Computed values

## Cs₅ScWO₄(BO₃)₂(101) in P2₁
r²SCAN results
surface formation energy: 0.21 J/m^2